DFT results

## YbMnRhGe2 (space group I-4m2, #119)
DFT-r2SCAN results
Mn–Ge nearest-neighbor distance: 2.48 angstrom
Rh–Ge nearest-neighbor distance: 2.48 angstrom
Yb–Ge nearest-neighbor distance: 3.11 angstrom

## Y2AgSb4 (space group P-4m2, #115)
r²SCAN+rVV10 results
Ag–Sb nearest-neighbor distance: 2.69 angstrom
Sb–Sb nearest-neighbor distance: 3.07 angstrom
Y–Sb nearest-neighbor distance: 3.18 angstrom

## La2Sn3 (space group P-1, #2)
DFT-r2SCAN results
Sn–Sn nearest-neighbor distance: 2.91 angstrom
La–Sn nearest-neighbor distance: 3.19 angstrom

## Zr2Ti3Ru (space group R-3m, #166)
DFT-r2SCAN results
Ti–Ru nearest-neighbor distance: 2.56 angstrom
Zr–Zr nearest-neighbor distance: 2.94 angstrom

## Y6Si2PTe3 (space group C2/m, #12)
r²SCAN+rVV10 results
Y–Si nearest-neighbor distance: 2.83 angstrom
Y–P nearest-neighbor distance: 2.85 angstrom
Y–Te nearest-neighbor distance: 3.12 angstrom

## C10H8N2O8Se2V2 (space group P-1)
r²SCAN+rVV10 results
H–C nearest-neighbor distance: 1.08 angstrom
N–C nearest-neighbor distance: 1.34 angstrom
C–C nearest-neighbor distance: 1.38 angstrom
V–O nearest-neighbor distance: 1.59 angstrom
O–Se nearest-neighbor distance: 1.70 angstrom

## Mn2CoPd (space group P4/mmm, #123)
DFT-r2SCAN results
Mn–Co nearest-neighbor distance: 2.51 angstrom
Mn–Pd nearest-neighbor distance: 2.68 angstrom

## K3Cu2CrCl9 (space group C2/m)
r²SCAN+U results
Cu–Cl nearest-neighbor distance: 2.26 angstrom
Cr–Cl nearest-neighbor distance: 2.35 angstrom
K–Cl nearest-neighbor distance: 3.20 angstrom